Simulation summary

## B2 CsBr, external pressure of 8 GPa
DFT (PBEsol) results
mean atomic volume: 30 Å³/atom

## Au2AgSn in P-6m2
DFT (r2SCAN) results
a-axis length: 4.259 Å
ρ: 11.82 g/cm3
average nearest-neighbor distance ⟨d$_{NN}$⟩: 2.780 Å

## cubic Ir$_2$Sb in Fm$\bar{3}$m
DFT (PBE) results
remark: without LO-TO splitting
highest-frequency Γ mode without LO–TO splitting: 217 cm^-1

## chalcopyrite CuGaTe2 in I-42d
PET-OMAD-S (machine-learned potential) results
mean atomic volume: 27 Å³/atom

## antifluorite Rb$_2$S, (110) plane strained biaxially by -1.2%
DFT (PBEsol) results
minimum optical phonon frequency ω$_{min}$ at the Γ point (imaginary modes negative): 83.31 cm^-1
mean phonon thermal conductivity κ$_{ph}$ at a temperature of 300 K: 2.800 W/m-K
mean κ$_{lat}$ of the monoisotopic crystal at T = 300 K: 2.816 W/m-K

## cubic Ti$_3$ZrC$_4$ in Pm$\bar{3}$m
PET-OMAD-S (machine-learned potential) results
mean atomic volume: 11 Å³/atom

## α-AlLiO$_2$ in R$\bar{3}$m
GW (G₀W₀@PBE) results
computed VBM–CBM gap: 9.3 eV

## A15 AuTa$_3$
DFT (PBEsol) results
N(E) within ~0.2 eV of E$_F$: 1.392 states/eV per atom
Hill-averaged shear modulus G$_H$: 75.43 GPa
isotropic Young's modulus in the Voigt–Reuss–Hill (VRH) scheme: 203.2 GPa
stiffness matrix element C11: 423.6 GPa
stiffness matrix element C12: 119.6 GPa
stiffness matrix element C44: 45.25 GPa